| crystal | space group | case | functional | remark | result |
|---|---|---|---|---|---|
| ZrC | Fm-3m, No. 225 | vacancy-mediated migration of germanium, substitutional on the C site, paired with V_C | PBEsol on r2SCAN geometries | not checked against measurements | E<sub>b</sub>(solute–vacancy), with E<sub>b</sub> > 0 for attraction 0.13 eV |
| amorphous indium-gallium oxide (1:2 In:Ga) | - | O atom (bonded to 2 In and 1 Ga at 1.88 to 2.11 Å), quenched structure 7, no defects | HSE06 on r2SCAN geometries | such values missed their lab check; a learned potential made the glass | oxygen-17 quadrupolar coupling C_Q 4.15 MHz |